Si vacancy with added 2 H near the interface of HfO2/SiO2 on Si0.75Ge0.25(001) strained to Si, d = 3.1 Å into Si₀.₇₅Ge₀.₂₅, measured from interface 1 (SiO₂ on the upper (001) face of Si₀.₇₅Ge₀.₂₅) by r2SCAN (remark: one site in one model; a nearby site is lower; a lower state of another sort isn't counted; not checked against measurements) -> passivation energy gain relative to 2 free H atoms (positive = bound), for charge -1 both with and without the added atoms 6.15 eV
Ga vacancy with added 2 H near the interface of Al₂SiO₅ on GaN(0001), interface 1 (Al₂SiO₅ on Ga-polar GaN(0001)), 3.5 Å into the GaN by HSE06 (remark: one site in one model; the defect moves or rebonds away from this site; includes a wider rearrangement of the stack; an unsure charge correction; not checked against measurements) -> passivation energy gain relative to 2 free H atoms (positive = bound), for charge +4 both with and without the added atoms 7.40 eV, passivation energy gain relative to 2 free H atoms (positive = bound), for charge +3 both with and without the added atoms 7.40 eV, passivation energy gain relative to 2 free H atoms (positive = bound), for charge +2 both with and without the added atoms 7.27 eV, E_bind (positive = bound) referenced to 2 H atoms in vacuum, EF = EV of GaN 7.58 eV
O vacancy decorated with 2 H atoms in the interfacial region of orthorhombic Hf₀.₅Zr₀.₅O₂(100) on amorphous SiO₂, distance from interface 1 into the amorphous SiO₂: 0.6 Å by r2SCAN (remark: one site in one model; not checked against measurements) -> passivation energy gain relative to 2 free H atoms (positive = bound), for charge +1 both with and without the added atoms 5.19 eV, passivation energy gain relative to 2 free H atoms (positive = bound), for charge 0 both with and without the added atoms 5.00 eV, binding energy (positive if bound) relative to 2 free H atoms (Fermi level at the CBM of orthorhombic Hf0.5Zr0.5O2) 5.00 eV
an O vacancy with added 2 H near the interface of amorphous HfO2 on amorphous SiO2, 1.2 Å into the amorphous HfO2 from interface 1 by HISS (remark: one site in one model; a nearby site is lower; a lower state of another sort isn't counted; a lower structure may be missing; the passivant doesn't stay bonded at the defect; not checked against measurements) -> total energy gain from adding 2 free H atoms, with the Fermi level at the top of the valence band of amorphous HfO₂ 11.64 eV, Eb relative to 2 free H atoms (positive if bound), EF at midgap of a-HfO₂ 5.29 eV
missing nitrogen atom with 2 added hydrogen atoms near the GaN(0001)/Al₂O₃ interface, interface 1 (Al₂O₃ on Ga-polar GaN(0001)), 1.5 Å into the GaN by r2SCAN (remark: one site in one model; the defect moves or rebonds away from this site; includes a wider rearrangement of the stack; not checked against measurements) -> passivation energy gain relative to 2 free H atoms (positive = bound), for charge +2 both with and without the added atoms 3.65 eV, passivation energy gain relative to 2 free H atoms (positive = bound), for charge +1 both with and without the added atoms 3.62 eV, energy released on binding 2 free H atoms, EF = E_CBM of GaN 3.79 eV
V_S–2H complex near the a-HfO₂/monolayer MoS₂ interface, d = 1.5 Å from interface 1 into ML MoS₂ by HSE06+D3(BJ) (remark: one site in one model; its depth differs with its charge; not checked against measurements) -> passivation energy gain relative to 2 free H atoms (positive = bound), for charge 0 both with and without the added atoms 6.39 eV, binding energy (positive if bound) relative to 2 free H atoms (Fermi level at the CBM of monolayer MoS2) 5.58 eV
O-vacancy defect with 2 added H near the interface of amorphous SiO₂ on amorphous InGaZnO₄, model 2, distance from interface 1 into the amorphous InGaZnO₄: 1.2 Å by r2SCAN (remark: one site in one model; the defect moves or rebonds away from this site; an unsure charge correction; a lower structure may be missing; the passivant doesn't stay bonded at the defect; includes a wider rearrangement of the stack; not checked against measurements) -> passivation energy gain relative to 2 free H atoms (positive = bound), for charge +2 both with and without the added atoms 2.66 eV
O vacancy with added 2 H near the interface of SiO2 on Si0.75Ge0.25(001) strained to Si, in the Si₀.₇₅Ge₀.₂₅, 0.3 Å away from interface 1 by HSE06 (remark: one site in one model; not checked against measurements) -> passivation energy gain relative to 2 free H atoms (positive = bound), for charge 0 both with and without the added atoms 4.95 eV, E_bind (positive = bound) referenced to 2 H atoms in vacuum, EF = EV of Si₀.₇₅Ge₀.₂₅ 4.95 eV, binding energy relative to 2 free H atoms (positive if bound), Fermi level at mid-gap of Si₀.₇₅Ge₀.₂₅ 4.95 eV, energy released on binding 2 free H atoms, EF = E_CBM of Si₀.₇₅Ge₀.₂₅ 4.95 eV
Si vacancy containing 2 H atoms close to the interface between Si₂N₂O and the underlying Si(001), located in Si, interface 1 at a distance of 3.5 Å by HISS (remark: one site in one model; a nearby site is lower; a lower state of another sort isn't counted; a broken-symmetry spin state; an unsure charge correction; not checked against measurements) -> passivation energy gain relative to 2 free H atoms (positive = bound), for charge +2 both with and without the added atoms 8.38 eV
a Si vacancy with added 2 H near the interface of SiO2 on the polar faces of 4H-SiC, 0.7 Å into the 4H-SiC from interface 1, the Si face, (0001), of 4H-SiC against SiO2 by HISS (remark: one site in one model; not checked against measurements) -> passivation energy gain relative to 2 free H atoms (positive = bound), for charge -2 both with and without the added atoms 8.79 eV, binding energy (positive if bound) relative to 2 free H atoms (Fermi level at the CBM of 4H-SiC) 8.36 eV
V_O carrying 2 extra H atoms near the SiO₂ interface with the polar faces of GaN, a-SiO₂/GaN(0001) Ga-face, interface 1, 2.5 Å into the a-SiO₂ by r2SCAN (remark: one site in one model; not checked against measurements) -> passivation energy gain relative to 2 free H atoms (positive = bound), for charge 0 both with and without the added atoms 5.27 eV, energy released on binding 2 free H atoms, EF = E_CBM of GaN 5.27 eV
O-deficient site (V_O) with 2 H added, close to the a-ZrO₂/a-Al₂O₃ interface, distance from interface 1 into the amorphous Al₂O₃: 0.1 Å by r2SCAN (remark: one site in one model; a nearby site is lower; a lower state of another sort isn't counted; not checked against measurements) -> passivation energy gain relative to 2 free H atoms (positive = bound), for charge 0 both with and without the added atoms 6.30 eV